AlNbNi2 (space group P63/mmc); PBEsol (remark: without LO-TO splitting); ω_max(Γ): 389 cm^-1
CoCu2Ni3 (space group Pmn21); r²SCAN (remark: without LO-TO splitting); ω_max(Γ): 293 cm^-1
Sc5Ir4Ga (space group P4/mmm); PET-OMAD-S (machine-learned potential) (remark: without LO-TO splitting); ω_max(Γ): 328 cm^-1
Al3Co2 (space group I4/mmm); PET-OMat-S (machine-learned potential) (remark: without LO-TO splitting); ω_max(Γ): 395 cm^-1
AlAs3GaIn (space group P3m1); PET-MAD-S 1.6 (machine-learned potential) (remark: without LO-TO splitting); ω_max(Γ): 362 cm^-1
CaY2Zn2 (space group P4/mbm); PET-OMAD-S (machine-learned potential) (remark: without LO-TO splitting); ω_max(Γ): 176 cm^-1
InGa3AsSb3 (space group R3m); PET-OMat-S (machine-learned potential) (remark: without LO-TO splitting); ω_max(Γ): 235 cm^-1
As2CaSrZn (space group Cmc21); PBEsol (remark: without LO-TO splitting); ω_max(Γ): 256 cm^-1
BiLa3NP (space group P21/m); PET-OMat-S (machine-learned potential) (remark: without LO-TO splitting); ω_max(Γ): 514 cm^-1
Cs2GeCl4Br2 (space group I4/mmm); PET-OMAD-S (machine-learned potential) (remark: without LO-TO splitting); ω_max(Γ): 289 cm^-1
Co2IrPt (space group R-3m); PET-OMat-S (machine-learned potential) (remark: without LO-TO splitting); ω_max(Γ): 246 cm^-1
Ga4Rh (space group P-421c); PET-OMat-S (machine-learned potential) (remark: without LO-TO splitting); ω_max(Γ): 234 cm^-1
RbLiRuF6 (space group P312); SevenNet-0 (machine-learned potential) (remark: without LO-TO splitting); ω_max(Γ): 542 cm^-1
Ga2HfPt4Y (space group P-6m2); PBEsol (remark: without LO-TO splitting); ω_max(Γ): 215 cm^-1
Co2NiSi5V (space group Imm2); SevenNet-0 (machine-learned potential) (remark: without LO-TO splitting); ω_max(Γ): 380 cm^-1
Pb4SnSe2Te3 (space group Cm); PBEsol (remark: without LO-TO splitting); ω_max(Γ): 122 cm^-1
Cu2FrRbTe2 (space group Cm); PET-MAD-S 1.6 (machine-learned potential) (remark: without LO-TO splitting); ω_max(Γ): 214 cm^-1
GaSb2Y6 (space group P-62m); PET-OMat-S (machine-learned potential) (remark: without LO-TO splitting); ω_max(Γ): 192 cm^-1
AgAlGa2La (space group I-4m2); SevenNet-0 (machine-learned potential) (remark: without LO-TO splitting); ω_max(Γ): 206 cm^-1
CSc3 (space group R-3m); PBEsol (remark: without LO-TO splitting); ω_max(Γ): 484 cm^-1
Al2C2Cr3W (space group P3m1); PET-OMat-S (machine-learned potential) (remark: without LO-TO splitting); ω_max(Γ): 647 cm^-1
MnNi2W (space group I4/mmm); PBEsol (remark: without LO-TO splitting); ω_max(Γ): 263 cm^-1
AuFePt2 (space group R-3m); EAM (force field) (remark: without LO-TO splitting); ω_max(Γ): 247 cm^-1
Cs2MnF2Cl4 (space group I4/mmm); PET-OMat-S (machine-learned potential) (remark: without LO-TO splitting); ω_max(Γ): 600 cm^-1
Mn3Ru2CoAs3 (space group Amm2); PBEsol (remark: without LO-TO splitting); ω_max(Γ): 308 cm^-1
Bi4SbY5 (space group Immm); PBEsol (remark: without LO-TO splitting); ω_max(Γ): 164 cm^-1
SiTi2Zn5 (space group Pbam); r²SCAN (remark: without LO-TO splitting); ω_max(Γ): 366 cm^-1
Nb4Ta5Zr (space group P4/mmm); PBEsol (remark: without LO-TO splitting); ω_max(Γ): 199 cm^-1
KScSeTe (space group R3m); PBEsol (remark: without LO-TO splitting); ω_max(Γ): 257 cm^-1
ZrIrAs (space group P-6m2); PBEsol (remark: without LO-TO splitting); ω_max(Γ): 237 cm^-1
InSe3Sn (space group P-1); PBEsol (remark: without LO-TO splitting); ω_max(Γ): 198 cm^-1
As4BeGe2Zn (space group I-4); PET-MAD-S 1.6+D3(BJ) (machine-learned potential) (remark: without LO-TO splitting); ω_max(Γ): 522 cm^-1